Within OFR2, tetragonal yttrium dicarbide (I4/mmm) is found to have a ΔEf of -0.39 eV atom⁻¹. In experiments on it, the formation enthalpy is -113 kJ/mol, or -0.3904 eV/atom (tetragonal, 298 K).
Within BLYP, HfZrCN (I41md) (remark: doubtful: it includes the strain energy of another functional's geometry) is found to have a ΔEf of -1.55 eV atom⁻¹.
Within GGA-PBEsol, Zr4GaSi (I422) is found to have a ΔEf of -0.68 eV atom⁻¹.
WCu6Sn (P4/mmm) was studied in optB86b-vdW (remark: doubtful: it includes the strain energy of another functional's geometry), where its ΔEf equals 0.24 eV atom⁻¹.
Within LDA, Pb3HgSnS5 (R3m) (remark: doubtful: it includes the strain energy of another functional's geometry) is found to have a ΔEf of -0.48 eV atom⁻¹.
Within AM05, ZnMnSn (P4/nmm) (remark: not the ground state) is found to have a ΔEf of 0.02 eV atom⁻¹.
Within r²SCAN, Mg2Hg2ZnS5 (Cm) is found to have a ΔEf of -0.95 eV atom⁻¹.
Mg4GeS5 (I4) was studied in GGA-PBEsol, where its ΔEf equals -1.24 eV atom⁻¹.